According to rev-vdW-DF2, the reaction Ru(CH2CHCHCH2)(PhEt)* → Ru(cyclo[C(CHCH3)CHCHCHCHCH])(CH2CHCHCH2)* + H* on Ru(0001) precovered with 3.8 NH per nm² (1.59 nm² cell, PhEt: ethylbenzene) (remark: this method missed its lab check on clean surfaces' barriers) has a forward activation barrier from the adsorbed reactant of 0.07 eV, a transition-state level on the energy profile, with the gas-phase reactant as zero of -2.04 eV and a ΔE_a,app (covered − clean), with gas-phase reference states of 0.89 eV.